First-principles data

Q: What does hybrid DFT (HSE06) give for the K interstitial (K_i) in ordered Sc0.125Al0.875N (space group #8) (ordered phase of the alloy) (remark: the guest may have taken a host atom's site; this charge state isn't settled)?
A: The closest potassium–nitrogen distance, charge state -3 is 2.33 Å.